Calculations on Ag4FrBr5 (Immm) with PET-MAD-S 1.6 (machine-learned potential) yield a lowest optical-branch frequency at the BZ center (negative for an imaginary mode) of -71.83 cm-1.